formula, symmetry, system, method, remark, result, experimental value
W5Nb3, Pm, -, DFT-r2SCAN, -, density 14.71 g/cm³; mean distance to the nearest neighbour 2.624 Å; lattice constant a 5.121 Å; lattice constant b 5.142 Å; lattice constant c 5.136 Å; β of the conventional cell 90.03 °, -
TaMoSiC3, P3m1, -, optB88-vdW, without LO-TO splitting, top optical phonon 705 cm-1, -
AuZr₂B₂, No. 65, -, PET-OMAD-S (machine-learned potential), -, volume 13.9 Å³/atom, -
ZnAgPd₂, No. 225, pressure: 16 GPa, DFT-r2SCAN, -, lattice constant a 6.045 Å; density 11.61 g/cm³; mean distance to the nearest neighbour 2.618 Å; shortest distance from Pd to its first shell of neighbours 2.618 Å; longest distance from Pd to its first shell of neighbours 2.618 Å; change in volume -8.223 %, -
AlNiCrTi, No. 216, +2.4% [001] uniaxial strain, MACE-MPA-0 (machine-learned potential), -, volume 13.5 Å³/atom, -
SnSrO₃, No. 221, pressure: 10 GPa, DFT-r2SCAN, -, lattice constant a 3.989 Å; density 6.655 g/cm³; mean distance to the nearest neighbour 2.160 Å; mean distance from the Sn site to its 6 nearest neighbours 1.994 Å, "SnSrO3 (perovskite, Pnma) at ambient pressure: density = 6.434 g/cm³ (from unit-cell volume)"
Cd₄PbTeSe₄, No. 8, -, DFT-r2SCAN, -, volume 31.9 Å³/atom, -
Al₂Na₂P₂S, No. 12, -, DFT-r2SCAN, -, energy of formation -0.90 eV/atom, -
PtF₃, No. 167, -, BLYP, -, density of states within about 0.2 eV of the Fermi level 0.795 states/eV per atom, -
AlSc3GaN5, R3m, -, DFT-PBEsol, -, theoretical smallest direct gap 1.157 eV, -
zinc-blende MgTe, -, -1.2% [001] uniaxial strain, PET-OMat-S+D3(BJ) (machine-learned potential), -, "energy relative to the unstrained cell 0.100 meV/atom; uniaxial stress, positive in tension -0.106 GPa", -
Ru₂MnHf, No. 123, -, MACE-MPA-0 (machine-learned potential), without LO-TO splitting, top optical phonon 222 cm-1, -